| Crystal | Case | Method | Remark | Minimum eigenvalue of the elastic dipole tensor P(q = -2), electron chemical potential at the VBM (positive for a defect that expands the host) [eV] | Intermediate principal value of the force dipole tensor (elastic dipole, positive for dilation of the crystal) in the -2 charge state, EF at the valence band top [eV] | Largest principal elastic dipole component, q = -2, Fermi level referenced to and set at the VBM (positive sign for lattice dilation) [eV] |
|---|---|---|---|---|---|---|
| CuAu-I ordered As₂GaIn | Ga vacancy defect, an ordered alloy, in its lowest form at each charge | DFT-r2SCAN | not checked against measurements | -8.8 | -5.3 | -2.7 |